First-principles data

At the DFT-r2SCAN level, 1/3[1-100](0001) slip in ZnO (P63mc, #186) (glide-set plane, p-type with a carrier density of 10×10²⁰ cm^-3) (remark: not checked against measurements) shows a unstable stacking fault energy (relaxed only along the normal) of 983 mJ/m², a fraction of the slip at the energy's maximum (relaxed only along the normal) of 0.5, a greatest restoring stress (relaxed only along the normal) of 17.25 GPa and a fault energy after the whole slip (relaxed only along the normal) of 67.4 mJ/m².